C<sub>6</sub>H<sub>6</sub>/Ni(111) was studied in rev-vdW-DF2 (remark: this method missed its lab check), where its E<sub>ad</sub> (negative = bound) equals -1.79 eV and its formation energy relative to CH<sub>4</sub>(g) and H<sub>2</sub>(g) equals 4.57 eV.
adsorbed methanol (MeOH) on the bare (10-10) facet of AlN (coverage 1.08 per nm², intact) was studied in r2SCAN+rVV10 (remark: not checked against measurements; at best metastable, as a reacted form is lower in r2SCAN+rVV10), where its energy of adsorption, negative when adsorption is favorable equals -1.63 eV.
Within RPBE//rev-vdW-DF2, C<sub>2</sub>H<sub>4</sub> adsorbed on the N/Ti-terminated TiN(100) surface (remark: the same calculation in rev-vdW-DF2 missed its lab check) is found to have an E<sub>ad</sub> (negative = bound) of 0.15 eV and a formation energy relative to CH<sub>4</sub>(g) and H<sub>2</sub>(g) of 2.57 eV.
F<sub>2</sub> on mono-Cl-terminated Ge(100)-(2×1), both dimer atoms carrying one Cl each (coverage 0.78 per nm², intact) was studied in r2SCAN+rVV10 (remark: not checked against measurements; at best metastable, as a reacted form is lower in r2SCAN+rVV10), where its energy of adsorption, negative when adsorption is favorable equals -0.14 eV.
Hf(OMe)4 adsorbed on Ru(0001), with a quarter layer of O in hcp hollows (2×2) (coverage 0.99 per nm², intact) was studied in rev-vdW-DF2 (remark: not checked against measurements; counts from the monomer, though the vapour can be largely dimers), where its energy of adsorption, negative when adsorption is favorable equals -2.41 eV.
Within optB88-vdW//rev-vdW-DF2, SiH<sub>3</sub>CH<sub>3</sub> on Si-terminated Mo<sub>3</sub>Si(110) (remark: the same calculation in rev-vdW-DF2 missed its lab check) is found to have an E<sub>ad</sub> (negative = bound) of -1.30 eV and an E<sub>form</sub> (ref. CH<sub>4</sub>(g), SiH<sub>4</sub>(g), H<sub>2</sub>(g)) of -1.06 eV.
Within rev-vdW-DF2//r2SCAN+rVV10, H<sub>2</sub>O on clean Cu<sub>2</sub>O(111) (coverage 0.81 per nm², intact) is found to have an energy of adsorption, negative when adsorption is favorable of -0.91 eV.
FeCp2 adsorbed on α-cristobalite SiO2(101) with 4.9 single silanols per nm² (coverage 0.61 per nm², intact) was studied in RPBE-D3//r2SCAN+rVV10 (remark: the same calculation in r2SCAN+rVV10 missed its lab check), where its energy of adsorption, negative when adsorption is favorable equals -0.57 eV.
WF<sub>6</sub> on hydroxylated β-Ga<sub>2</sub>O<sub>3</sub>(010) with 5.8 μ1-OH and 5.8 bridging OH per nm² (coverage 0.73 per nm², intact) was studied in r2SCAN+rVV10 (remark: not checked against measurements; at best metastable, as a reacted form is lower in r2SCAN+rVV10; a bond of the surface opens), where its energy of adsorption, negative when adsorption is favorable equals -1.31 eV.
iPrOH adsorbed on a free monolayer of h-BN (coverage 0.74 per nm², intact) was studied in ωB97M-V//r2SCAN+rVV10 (remark: not checked against measurements), where its energy of adsorption, negative when adsorption is favorable equals -0.35 eV.
Within RPBE-D3//r2SCAN+rVV10, Hf(NMe2)4 adsorbed on GaN(0001), with NH2 on three in four of the top Ga atoms and NH3 on the rest (coverage 0.95 per nm², intact) (remark: not checked against measurements; the slab has an unscreened polarization field) is found to have an energy of adsorption, negative when adsorption is favorable of -0.71 eV.
B2H6 adsorbed on amorphous Al2O3 with 7.2 F per nm² (coverage 0.90 per nm², intact) was studied in ωB97M-V//r2SCAN+rVV10 (remark: not checked against measurements; one small patch, and a learned potential made the glass; the surface is metastable, as it has a lower form), where its energy of adsorption, negative when adsorption is favorable equals -0.56 eV.
SiH<sub>2</sub>Cl<sub>2</sub> adsorbed on an amorphous Si<sub>3</sub>N<sub>4</sub> surface carrying 4.3 NH<sub>2</sub> and 4.3 NH groups per nm² (coverage 0.86 per nm², intact) was studied in ωB97M-V//r2SCAN+rVV10 (remark: not checked against measurements; one small patch, and a learned potential made the glass; the surface is metastable, as it has a lower form), where its energy of adsorption, negative when adsorption is favorable equals -0.95 eV.
Within RPBE//rev-vdW-DF2, HCOOH/Ir(211) (remark: the same calculation in rev-vdW-DF2 missed its lab check) is found to have an E<sub>ad</sub> (negative = bound) of -0.47 eV and an E<sub>form</sub> (ref. H<sub>2</sub>O(g), CH<sub>4</sub>(g), H<sub>2</sub>(g)) of 1.66 eV.
Al(CH<sub>3</sub>)<sub>3</sub> on Al/Ni-terminated NiAl(110) in the presence of preadsorbed chlorine (7.5 × 10¹⁴ atoms/cm²) (0.94 nm² cell) was studied in optB88-vdW//rev-vdW-DF2 (remark: the same calculation in rev-vdW-DF2 missed its lab check on clean surfaces), where its E<sub>ad</sub> (negative = bound) equals -0.71 eV.
Within RPBE-D3//r2SCAN+rVV10, HCOOH adsorption on clean P4_2/mnm TiO<sub>2</sub>(110) (coverage 0.87 per nm², intact) (remark: depends on the slab's thickness; at best metastable, as a reacted form is lower in r2SCAN+rVV10) is found to have an energy of adsorption, negative when adsorption is favorable of -1.04 eV.
HBr* on the Si-terminated hexagonal MoSi<sub>2</sub>(10-11) surface was studied in RPBE//rev-vdW-DF2 (remark: the same calculation in rev-vdW-DF2 missed its lab check), where its E<sub>ad</sub> (negative = bound) equals 0.04 eV.
Within RPBE//rev-vdW-DF2, SiH<sub>3</sub>F/W(110) (remark: the same calculation in rev-vdW-DF2 missed its lab check) is found to have an E<sub>ad</sub> (negative = bound) of -2.13 eV and an E<sub>form</sub> (ref. HF(g), SiH<sub>4</sub>(g), H<sub>2</sub>(g)) of -3.10 eV.
Within RPBE//rev-vdW-DF2, SiHI<sub>3</sub> on Si-terminated Mo<sub>5</sub>Si<sub>3</sub>(110) (remark: the same calculation in rev-vdW-DF2 missed its lab check) is found to have an E<sub>ad</sub> (negative = bound) of 0.32 eV and an E<sub>form</sub> (ref. HI(g), SiH<sub>4</sub>(g), H<sub>2</sub>(g)) of -1.49 eV.
Within vdW-DF2, AsH3 adsorbed on bare Cu(111) (coverage 1.14 per nm², intact) (remark: the same calculation in r2SCAN+rVV10 missed its lab check) is found to have an energy of adsorption, negative when adsorption is favorable of -0.26 eV.
MoO<sub>2</sub>Cl<sub>2</sub>* on diamond(100)-2×1 with singly H-terminated dimer atoms (coverage 0.99 per nm², intact) was studied in HSE06-D3//r2SCAN+rVV10 (remark: not checked against measurements), where its energy of adsorption, negative when adsorption is favorable equals -0.46 eV.
Si(100)-(2×1) with one NH<sub>2</sub> and one H on each dimer (NH<sub>2</sub> all on the same side of the row) and adsorbed CHF<sub>3</sub> (coverage 0.85 per nm², intact) was studied in HSE06-D3//r2SCAN+rVV10 (remark: not checked against measurements), where its energy of adsorption, negative when adsorption is favorable equals -0.25 eV.
atomic Cl adsorbed on Si-terminated C54-TiSi2(111) precovered with 4.4 CH3CH(CH3)O per nm² (1.36 nm² cell) was studied in rev-vdW-DF2 (remark: this method missed its lab check on clean surfaces; the surface itself rearranges; the layer has a lower arrangement that the search missed; the search may have missed a lower arrangement of the layer), where its E<sub>ad</sub> (negative = bound) equals -3.22 eV and its weakening of adsorption relative to the clean surface (positive if weaker) equals 0.08 eV.
adsorbed ScCl<sub>3</sub> on Al<sub>3</sub>Sc(111) (mixed Al/Sc termination, Al precoverage 16.4 nm⁻²) (1.16 nm² cell) was studied in RPBE//rev-vdW-DF2 (remark: the same calculation in rev-vdW-DF2 missed its lab check on clean surfaces; the surface itself rearranges), where its E<sub>ad</sub> (negative = bound) equals -1.74 eV and its weakening of adsorption relative to the clean surface (positive if weaker) equals 0.08 eV.